Calculated properties

PET-OMat-S (machine-learned potential) run on trigonal ordered Ge0.75Si0.25 in P3m1, #156, strained +2.25% in shear between [0001] and [11-20] finished: energy relative to the unstrained cell = 1.420 meV/atom, shear stress = 0.898 GPa
LDA run on tetragonal MgO in P4_2/mnm, #136, at the lattice parameters of ZnO finished: theoretical band gap = 3.57 eV; vs lab value: unstrained MgO (Fm-3m): band gap 7.8 eV (direct)
LAK run on rhombohedral HgMgSeTe in R3m, #160 finished: volume = 32.7 Å³/atom
GGA-PBE run on hexagonal Zn2CdO3 in P6_3mc, #186 finished: theoretical band gap = 0.18 eV
PET-OMat-S (machine-learned potential) run on rhombohedral MgCaOS in R3m, #160 finished: volume = 16.0 Å³/atom
LDA run on Cd2HfGeO6 in R3, at 4 GPa finished: theoretical band gap = 2.16 eV
GGA-PBEsol run on Ni8CO in P4/mmm, spins alternating (110) planes finished: net moment = 0.23 μB/atom
PBE+U run on tetragonal Ir2SmGdB8 in I4/mmm, #139 finished: energy of formation = -0.61 eV/atom
PET-OMat-S (machine-learned potential) run on chalcopyrite InCuSe2 finished: energy of formation = -0.44 eV/atom; vs lab value: formation enthalpy -200 kJ/mol
GGA-PBEsol run on orthorhombic PbZrSr2O6 in Pmm2, #25, external pressure of 6 GPa finished: volume = 14.1 Å³/atom
GGA-PBE run on rhombohedral AgLi4Cl5 in R-3m, #166 finished: mean electron mass = 0.72 m_e
optB88-vdW run on trigonal Nb3Hf3C4 in P3m1, #156, external pressure of 5 GPa finished: theoretical band gap = 0.00 eV